{"formula": "AgInTeSe", "sg": "I212121", "case": "(110) surface", "xc": "r2SCAN", "E_surf [J m⁻²]": 0.3}
{"formula": "Hf3TlC2", "sg": "P6_3/mmc", "xc": "PBEsol", "magnetic moment per atom [Bohr magnetons per atom]": 0.0}